Computed values

r2SCAN predicts that Ni6MnW [#123] has an electrons per atom (filled shells, W 5d) of 5.1, a band centre from the Fermi level (filled shells, W 5d) of -4.13 eV, an electrons per atom (filled shells, Mn 3d) of 5.6, a band centre from the Fermi level (filled shells, Mn 3d) of -3.02 eV, an electrons per atom (filled shells, Ni 3d) of 8.8 and a band centre from the Fermi level (filled shells, Ni 3d) of -2.45 eV.

r2SCAN gives YbLiO2 [#141] an electrons per atom (filled shells, Yb 5d) of 1.3, a band centre from the valence band top (filled shells, Yb 5d) of -3.46 eV, an electrons per atom (filled shells, Yb 4f) of 13, a band centre from the valence band top (filled shells, Yb 4f) of -1.63 eV, an electrons per atom (filled shells, O 2p) of 5.0 and a band centre from the valence band top (filled shells, O 2p) of -2.83 eV.

r2SCAN gives Ni2La4C5 [#25] an electrons per atom (filled shells, La 5d) of 2.0, a band centre from the Fermi level (filled shells, La 5d) of -2.71 eV, an electrons per atom (filled shells, La 4f) of 0.2, a band centre from the Fermi level (filled shells, La 4f) of -2.09 eV, an electrons per atom (filled shells, Ni 3d) of 8.7 and a band centre from the Fermi level (filled shells, Ni 3d) of -2.28 eV.

r2SCAN predicts that GaBeCuSe3 [#8] has an electrons per atom (filled shells, Cu 3d) of 9.8, a band centre from the valence band top (filled shells, Cu 3d) of -1.92 eV, an electrons per atom (filled shells, Ga 4s) of 1.1, a band centre from the valence band top (filled shells, Ga 4s) of -8.07 eV, an electrons per atom (filled shells, Ga 4p) of 1.7 and an electrons per atom (filled shells, Se 4p) of 4.5.

r²SCAN+rVV10 gives C10H16O3 [P21] an electrons per atom (filled shells, C 2p) of 2.8, a band centre from the valence band top (filled shells, C 2p) of -4.58 eV, an electrons per atom (filled shells, H 1s) of 0.7, a band centre from the valence band top (filled shells, H 1s) of -4.61 eV, an electrons per atom (filled shells, O 2p) of 4.5 and a band centre from the valence band top (filled shells, O 2p) of -3.57 eV.

r2SCAN predicts that CoFeLa2Ge2C [#8] has an electrons per atom (filled shells, La 5d) of 2.1, an electrons per atom (filled shells, La 4f) of 0.2, a band centre from the Fermi level (filled shells, La 4f) of -1.96 eV, an electrons per atom (filled shells, Fe 3d) of 6.7, a band centre from the Fermi level (filled shells, Fe 3d) of -2.55 eV and an electrons per atom (filled shells, Co 3d) of 7.8.

r²SCAN+U predicts that TaSnTi2O8 [#65] has an electrons per atom (filled shells, Ta 5d) of 2.2, a band centre from the valence band top (filled shells, Ta 5d) of -6.59 eV, an electrons per atom (filled shells, O 2p) of 5.0 and a band centre from the valence band top (filled shells, O 2p) of -5.10 eV.

r2SCAN predicts that Pd2Co [#12] has an electrons per atom (filled shells, Co 3d) of 7.6, a band centre from the Fermi level (filled shells, Co 3d) of -3.11 eV, an electrons per atom (filled shells, Pd 4d) of 9.3 and a band centre from the Fermi level (filled shells, Pd 4d) of -2.92 eV.